Relaxed structures from a DFT study of interstitial He at the C core of the 90° Shockley partial in SiC (F-43m)

They can include metastable forms and reference structures, such as a clean host or a free molecule. Learned potentials proposed many of the starting structures, and made any amorphous part.

The defect in the dipole's cell (C288HeSi288), relaxed in r2SCAN:
577
Lattice="15.0888 -15.1411 0.0158 16.9147 15.1411 -0.0209 0 0 12.3218" pbc="T T T"
Si 13.841 -9.774 0.009
C 8.443 -7.879 0.016
C 13.825 -7.88 0.006
Si 15.61 -7.252 0.006
C 15.645 -5.362 0.005
C 20.926 -5.383 0.006
Si 22.698 -4.789 0.022
Si 6.601 -4.694 0.011
Si 17.432 -4.734 0.003
C 22.749 -2.904 0.023
C 27.844 -2.916 0.005
C 6.525 -2.803 0.006
C 17.537 -2.845 0.001
Si 2.876 -2.196 0.011
Si 14.033 -2.197 0.002
C 2.619 -0.308 0.031
C 14.293 -0.314 0.003
Si 0.818 0.323 0.001
Si 6.052 0.361 0.017
C 16.278 2.212 -0.002
Si 18.079 2.843 -0.006
Si 12.825 2.898 0
C 18.153 4.734 0.001
C 23.548 4.684 0.028
C 12.868 4.764 0.005
Si 25.351 5.333 0.003
Si 14.63 5.378 0.003
Si 19.95 5.355 0.005
C 9.341 7.24 -0.003
C 14.636 7.255 0.006
C 19.967 7.254 0.002
Si 11.105 7.851 0.019
Si 16.401 7.888 0
Si 21.756 7.888 0.007
C 11.081 9.713 0.047
C 16.363 9.775 -0.004
C 21.731 9.79 -0.004
Si 12.827 10.356 0.005
Si 18.128 10.409 -0.008
C 18.032 12.297 -0.016
Si 10.915 0.501 0.138
Si 23.541 2.757 0.063
Si 24.517 -2.328 0.169
C 25.045 -0.508 0.6
Si 8.814 0.505 1.166
C 26.576 -0.495 1.304
C 9.41 -2.731 1.448
C 13.089 -12.917 1.546
C 14.747 -10.396 1.548
C 20.033 -10.367 1.53
Si 16.512 -9.766 1.547
C 11.131 -7.885 1.547
C 16.495 -7.88 1.545
C 21.777 -7.883 1.538
Si 12.931 -7.252 1.548
Si 23.547 -7.295 1.55
Si 18.264 -7.249 1.544
C 12.967 -5.351 1.547
C 18.293 -5.368 1.543
C 7.55 -5.296 1.547
Si 20.067 -4.754 1.545
Si 9.368 -4.66 1.508
Si 14.772 -4.729 1.546
C 20.148 -2.87 1.54
C 14.879 -2.836 1.548
Si 11.338 -2.151 1.526
Si 16.696 -2.204 1.539
C 22.168 -0.382 1.489
C 16.935 -0.318 1.526
Si 18.76 0.311 1.498
Si 30.211 0.303 1.514
He 28.254 1.12 1.511
C 3.264 2.229 1.533
C 13.648 2.22 1.541
C 18.96 2.199 1.528
C 8.45 2.319 1.466
Si 20.794 2.805 1.533
Si 4.985 2.904 1.516
Si 10.201 2.946 1.524
Si 15.425 2.85 1.54
C 15.496 4.737 1.542
C 20.846 4.71 1.542
C 26.244 4.667 1.538
C 10.221 4.795 1.538
Si 6.698 5.401 1.507
Si 11.99 5.38 1.544
Si 17.275 5.369 1.541
C 17.291 7.26 1.541
C 22.667 7.253 1.549
Si 13.748 7.874 1.547
Si 19.071 7.891 1.54
C 13.713 9.751 1.548
C 19.041 9.787 1.536
Si 15.462 10.397 1.536
Si 20.821 10.431 1.535
C 15.371 12.283 1.524
Si 17.113 12.925 1.524
C 16.904 14.816 1.519
Si 14.832 -12.282 1.55
Si 11.132 -9.803 1.551
Si 7.545 -7.229 1.559
C 23.541 -5.448 1.559
Si 25.29 -4.84 1.625
C 3.825 -2.813 1.555
Si 21.922 -2.274 1.553
Si 26.959 -2.328 1.551
Si 5.611 -2.144 1.568
C 5.338 -0.257 1.613
C 11.757 -0.299 1.589
Si 3.483 0.344 1.564
Si 13.5 0.329 1.559
Si 26.26 2.728 1.551
Si 22.654 5.329 1.567
C 11.989 7.243 1.556
C 25.259 -2.999 1.714
C 24.379 2.107 1.654
Si 23.916 0.23 1.866
C 9.092 -0.277 2.893
Si 8.601 -2.103 3.021
C 29.281 -0.337 3.02
Si 27.376 0.246 3.006
Si 21.338 0.268 3.019
Si 7.58 2.947 3.015
C 7.581 4.801 3.042
C 15.723 -12.925 3.091
Si 17.47 -12.285 3.094
C 12.053 -10.416 3.09
C 17.398 -10.401 3.087
Si 13.839 -9.778 3.087
Si 19.152 -9.76 3.081
C 8.442 -7.882 3.096
C 13.825 -7.884 3.086
C 19.133 -7.888 3.083
Si 15.61 -7.254 3.085
Si 20.896 -7.275 3.08
Si 10.237 -7.229 3.084
C 15.646 -5.365 3.084
C 20.903 -5.417 3.085
C 10.257 -5.301 3.071
Si 22.669 -4.847 3.092
Si 12.081 -4.703 3.087
Si 17.432 -4.735 3.083
Si 6.653 -4.636 3.093
C 22.674 -3.021 3.089
C 27.846 -2.9 3.102
C 12.165 -2.805 3.096
C 17.534 -2.847 3.08
C 6.646 -2.668 3.092
Si 2.868 -2.198 3.089
Si 14.024 -2.19 3.09
Si 19.325 -2.224 3.077
C 2.628 -0.307 3.088
C 14.296 -0.307 3.111
C 19.545 -0.335 3.056
Si 0.83 0.324 3.074
Si 10.865 0.347 3.091
Si 16.104 0.324 3.085
C 11.016 2.237 3.06
C 16.285 2.212 3.078
C 21.656 2.156 3.096
C 27.232 2.165 3.086
C 5.824 2.351 3.068
Si 18.086 2.841 3.073
Si 29.044 2.829 3.073
Si 12.79 2.855 3.076
C 12.847 4.735 3.083
C 18.159 4.735 3.078
C 23.546 4.682 3.128
Si 25.352 5.33 3.087
Si 9.344 5.399 3.074
Si 14.619 5.363 3.082
Si 19.956 5.358 3.082
C 14.629 7.245 3.085
C 9.339 7.252 3.082
C 19.977 7.265 3.08
Si 11.108 7.846 3.102
Si 16.396 7.883 3.08
Si 21.771 7.906 3.085
C 11.09 9.699 3.129
C 16.36 9.771 3.076
C 21.763 9.83 3.075
Si 12.826 10.36 3.094
Si 18.125 10.406 3.074
C 18.027 12.295 3.065
Si 14.466 12.919 3.059
Si 6.015 0.501 3.216
Si 23.531 2.757 3.186
Si 24.355 -2.35 3.267
C 23.842 -0.515 3.732
Si 8.107 0.51 4.251
C 22.302 -0.503 4.404
C 8.44 2.32 4.55
C 13.045 -12.938 4.629
Si 14.814 -12.3 4.629
C 14.737 -10.409 4.629
C 20.031 -10.364 4.631
Si 11.149 -9.777 4.631
Si 16.506 -9.774 4.627
C 11.14 -7.871 4.623
C 16.489 -7.887 4.626
C 21.778 -7.881 4.621
Si 18.26 -7.255 4.623
Si 23.547 -7.285 4.638
Si 7.543 -7.23 4.637
Si 12.936 -7.247 4.625
C 12.972 -5.351 4.622
C 18.287 -5.376 4.624
C 23.543 -5.431 4.645
C 7.549 -5.3 4.633
Si 20.06 -4.768 4.623
Si 9.365 -4.662 4.623
Si 14.775 -4.729 4.624
C 20.134 -2.893 4.621
C 3.808 -2.832 4.624
C 14.885 -2.84 4.624
C 9.403 -2.734 4.619
Si 21.905 -2.33 4.611
Si 26.956 -2.282 4.638
Si 16.698 -2.204 4.621
Si 5.576 -2.145 4.628
C 26.719 -0.396 4.572
C 16.938 -0.319 4.621
Si 3.421 0.335 4.648
Si 13.436 0.34 4.647
Si 18.74 0.315 4.603
Si 30.155 0.308 4.574
C 3.258 2.229 4.623
C 13.636 2.222 4.62
C 18.948 2.205 4.617
Si 15.423 2.847 4.617
Si 20.774 2.82 4.621
Si 26.335 2.813 4.642
Si 4.981 2.909 4.621
Si 10.195 2.901 4.598
C 15.493 4.735 4.621
C 20.839 4.721 4.627
C 26.277 4.717 4.624
C 10.216 4.766 4.609
Si 22.647 5.341 4.649
Si 6.7 5.399 4.594
Si 11.984 5.37 4.626
Si 17.274 5.365 4.619
C 11.987 7.235 4.638
C 17.289 7.256 4.62
C 22.664 7.26 4.63
Si 13.748 7.867 4.627
Si 19.07 7.886 4.62
C 13.716 9.742 4.627
C 19.037 9.78 4.614
Si 15.462 10.396 4.616
Si 20.815 10.422 4.614
C 15.37 12.285 4.603
Si 17.111 12.931 4.603
C 16.893 14.825 4.586
Si 25.299 -4.83 4.684
C 25.274 -2.979 4.741
Si 11.295 -2.153 4.651
C 5.165 -0.283 4.682
C 11.575 -0.269 4.694
C 24.554 2.142 4.744
Si 24.978 0.258 4.963
C 7.827 -0.284 5.961
Si 21.51 0.259 6.048
Si 8.32 -2.137 6.093
C 19.632 -0.338 6.102
C 29.36 -0.34 6.129
Si 27.566 0.263 6.088
C 21.687 2.158 6.138
C 5.876 2.256 6.145
Si 7.59 2.933 6.102
C 7.58 4.789 6.128
Si 9.345 5.386 6.148
C 18.031 12.298 6.146
Si 14.47 12.906 6.144
C 15.712 -12.926 6.172
Si 17.461 -12.285 6.173
C 12.054 -10.413 6.171
C 17.396 -10.398 6.168
Si 13.838 -9.778 6.17
Si 19.149 -9.743 6.163
C 8.442 -7.878 6.178
C 13.824 -7.882 6.167
C 19.138 -7.87 6.163
Si 15.609 -7.254 6.167
Si 20.907 -7.256 6.162
Si 10.241 -7.238 6.164
C 15.645 -5.363 6.166
C 20.927 -5.382 6.167
C 10.272 -5.326 6.151
Si 22.699 -4.788 6.183
Si 6.601 -4.693 6.172
Si 12.09 -4.714 6.162
Si 17.432 -4.734 6.164
C 22.751 -2.902 6.185
C 27.845 -2.921 6.17
C 6.525 -2.803 6.167
C 12.195 -2.823 6.161
C 17.537 -2.845 6.162
Si 2.875 -2.195 6.172
Si 14.033 -2.197 6.163
Si 19.336 -2.221 6.153
C 2.617 -0.308 6.194
C 14.293 -0.314 6.164
Si 0.813 0.322 6.166
Si 16.092 0.323 6.152
Si 6.052 0.361 6.178
C 16.277 2.212 6.159
C 27.267 2.158 6.167
C 11.072 2.346 6.153
Si 18.079 2.843 6.155
Si 23.541 2.758 6.227
Si 29.045 2.83 6.156
Si 12.825 2.898 6.16
C 18.153 4.734 6.161
C 23.548 4.684 6.189
C 12.868 4.764 6.166
Si 25.35 5.335 6.166
Si 14.63 5.378 6.163
Si 19.949 5.355 6.165
C 9.34 7.24 6.158
C 14.637 7.255 6.166
C 19.966 7.254 6.163
Si 11.104 7.85 6.18
Si 16.401 7.888 6.161
Si 21.756 7.889 6.167
C 11.081 9.713 6.208
C 16.363 9.774 6.157
C 21.731 9.79 6.157
Si 12.828 10.352 6.167
Si 18.128 10.409 6.154
Si 24.52 -2.326 6.333
Si 10.915 0.501 6.299
C 25.051 -0.502 6.774
Si 8.815 0.505 7.327
C 26.586 -0.495 7.478
C 9.41 -2.731 7.609
C 22.167 -0.382 7.65
C 8.45 2.318 7.627
C 13.054 -12.935 7.707
Si 14.816 -12.295 7.711
C 14.739 -10.406 7.709
C 20.032 -10.367 7.691
Si 11.131 -9.802 7.712
Si 16.507 -9.771 7.708
C 11.13 -7.885 7.707
C 16.492 -7.885 7.706
C 21.776 -7.883 7.698
Si 12.93 -7.253 7.708
Si 18.262 -7.251 7.705
Si 23.547 -7.295 7.711
Si 7.544 -7.227 7.719
C 12.966 -5.351 7.708
C 18.292 -5.37 7.704
C 23.542 -5.447 7.72
C 7.55 -5.295 7.708
Si 20.066 -4.754 7.706
Si 9.367 -4.659 7.669
Si 14.772 -4.729 7.707
C 20.148 -2.87 7.701
C 3.825 -2.813 7.716
C 14.878 -2.836 7.708
Si 21.922 -2.273 7.714
Si 26.963 -2.332 7.716
Si 11.338 -2.151 7.687
Si 16.695 -2.204 7.7
Si 5.611 -2.144 7.729
C 16.935 -0.318 7.687
Si 3.482 0.343 7.725
Si 13.5 0.329 7.72
Si 18.759 0.311 7.659
Si 30.173 0.312 7.673
C 3.264 2.229 7.694
C 13.648 2.22 7.702
C 18.959 2.2 7.689
Si 26.268 2.729 7.711
Si 20.792 2.805 7.694
Si 4.985 2.904 7.677
Si 10.201 2.946 7.685
Si 15.425 2.85 7.701
C 15.496 4.737 7.703
C 20.845 4.71 7.703
C 26.243 4.669 7.699
C 10.221 4.795 7.699
Si 22.653 5.331 7.728
Si 6.698 5.401 7.668
Si 11.99 5.38 7.705
Si 17.275 5.368 7.702
C 11.989 7.242 7.717
C 17.291 7.259 7.702
C 22.667 7.254 7.71
Si 13.748 7.871 7.708
Si 19.071 7.891 7.701
C 13.714 9.747 7.709
C 19.041 9.787 7.697
Si 15.463 10.395 7.698
Si 20.821 10.431 7.696
C 15.37 12.28 7.685
Si 17.109 12.93 7.685
C 16.887 14.821 7.68
Si 25.291 -4.84 7.786
C 5.338 -0.257 7.774
C 11.757 -0.299 7.75
C 24.381 2.108 7.817
C 25.262 -2.997 7.877
Si 23.914 0.232 8.033
C 9.093 -0.277 9.054
Si 27.397 0.264 9.116
C 15.719 -12.926 9.249
C 12.051 -10.421 9.249
C 17.397 -10.402 9.248
Si 13.835 -9.782 9.248
Si 19.151 -9.761 9.242
C 13.824 -7.886 9.247
C 19.132 -7.889 9.243
Si 15.608 -7.256 9.246
Si 20.896 -7.275 9.241
Si 10.236 -7.228 9.244
C 15.646 -5.366 9.245
C 20.903 -5.418 9.246
C 10.257 -5.301 9.231
Si 12.081 -4.703 9.247
Si 17.431 -4.735 9.244
C 22.673 -3.022 9.25
C 17.534 -2.848 9.241
Si 2.867 -2.198 9.25
Si 19.324 -2.224 9.238
Si 8.601 -2.103 9.182
C 2.625 -0.307 9.248
C 19.543 -0.335 9.217
C 29.276 -0.336 9.172
Si 0.824 0.323 9.231
Si 16.104 0.324 9.246
Si 21.336 0.268 9.179
C 11.016 2.237 9.221
C 16.285 2.212 9.239
C 27.242 2.164 9.221
C 5.825 2.351 9.229
Si 18.086 2.841 9.234
Si 29.033 2.82 9.219
Si 7.58 2.947 9.175
Si 12.79 2.854 9.237
C 12.847 4.735 9.244
C 18.159 4.735 9.239
C 7.581 4.801 9.203
Si 25.35 5.333 9.245
Si 9.344 5.398 9.234
Si 14.619 5.363 9.243
Si 19.956 5.359 9.243
C 14.629 7.244 9.246
C 9.339 7.251 9.243
C 19.977 7.265 9.241
Si 16.396 7.882 9.242
Si 21.771 7.906 9.246
C 16.36 9.77 9.238
C 21.763 9.83 9.236
Si 18.124 10.406 9.235
C 18.026 12.296 9.226
Si 14.464 12.916 9.217
Si 17.468 -12.286 9.253
C 8.441 -7.88 9.256
Si 22.668 -4.848 9.253
Si 6.652 -4.636 9.254
C 27.848 -2.907 9.261
C 12.165 -2.804 9.257
C 6.647 -2.668 9.253
Si 14.024 -2.19 9.251
C 14.296 -0.307 9.272
Si 10.865 0.347 9.252
C 21.655 2.157 9.256
Si 23.529 2.759 9.345
C 23.544 4.684 9.288
Si 11.108 7.845 9.263
C 11.091 9.697 9.29
Si 12.827 10.355 9.254
Si 24.353 -2.35 9.428
Si 6.016 0.501 9.376
C 23.835 -0.516 9.891
Si 8.108 0.51 10.412
C 22.298 -0.504 10.565
C 26.714 -0.394 10.684
Si 30.154 0.309 10.731
C 8.44 2.32 10.71
C 16.891 14.825 10.745
C 13.045 -12.937 10.776
Si 14.814 -12.3 10.787
C 14.737 -10.408 10.789
C 20.031 -10.364 10.791
Si 11.149 -9.777 10.788
Si 16.506 -9.773 10.788
C 11.14 -7.87 10.783
C 16.489 -7.887 10.787
C 21.778 -7.882 10.782
Si 18.259 -7.255 10.784
Si 23.547 -7.285 10.798
Si 7.543 -7.23 10.797
Si 12.936 -7.247 10.785
C 12.972 -5.351 10.783
C 18.287 -5.376 10.785
C 23.543 -5.432 10.805
C 7.549 -5.3 10.794
Si 20.06 -4.768 10.784
Si 25.299 -4.83 10.844
Si 9.365 -4.662 10.784
Si 14.775 -4.729 10.785
C 20.133 -2.894 10.781
C 3.808 -2.832 10.784
C 14.885 -2.84 10.785
C 9.403 -2.734 10.78
Si 21.903 -2.331 10.772
Si 26.954 -2.282 10.787
Si 11.295 -2.153 10.812
Si 16.697 -2.204 10.782
Si 5.576 -2.145 10.789
C 5.165 -0.283 10.842
C 16.938 -0.319 10.782
Si 3.422 0.335 10.806
Si 13.436 0.34 10.808
Si 18.74 0.315 10.764
C 3.258 2.229 10.782
C 13.636 2.221 10.782
C 18.947 2.205 10.778
Si 15.423 2.847 10.778
Si 20.773 2.819 10.781
Si 26.332 2.815 10.788
Si 4.981 2.909 10.78
Si 10.195 2.901 10.759
C 15.493 4.735 10.782
C 20.839 4.72 10.788
C 26.277 4.718 10.778
C 10.216 4.766 10.77
Si 22.646 5.342 10.809
Si 6.7 5.399 10.754
Si 11.984 5.37 10.787
Si 17.274 5.365 10.78
C 11.987 7.235 10.799
C 17.289 7.256 10.781
C 22.664 7.26 10.791
Si 13.748 7.867 10.788
Si 19.07 7.886 10.781
C 13.716 9.741 10.788
C 19.037 9.78 10.774
Si 15.462 10.397 10.776
Si 20.815 10.422 10.775
C 15.369 12.286 10.763
Si 17.11 12.932 10.763
C 25.273 -2.98 10.9
C 11.575 -0.269 10.855
C 24.552 2.143 10.897
Si 24.975 0.258 11.11
C 7.827 -0.284 12.122
Si 27.541 0.245 12.198
Si 21.51 0.259 12.209
C 15.716 -12.925 12.329
Si 17.464 -12.284 12.332
C 12.057 -10.408 12.33
C 17.398 -10.396 12.329
Si 19.15 -9.743 12.323
C 19.138 -7.869 12.324
Si 20.907 -7.256 12.322
Si 10.241 -7.239 12.325
C 10.272 -5.327 12.312
Si 12.091 -4.714 12.323
C 12.195 -2.823 12.322
Si 19.335 -2.221 12.314
Si 8.32 -2.137 12.254
C 19.632 -0.338 12.263
C 29.357 -0.335 12.285
Si 16.092 0.323 12.313
C 21.688 2.157 12.298
C 27.257 2.164 12.296
C 5.876 2.256 12.305
C 11.072 2.346 12.314
Si 29.054 2.841 12.301
Si 7.589 2.934 12.263
C 7.58 4.789 12.289
Si 9.345 5.386 12.309
Si 14.47 12.911 12.302
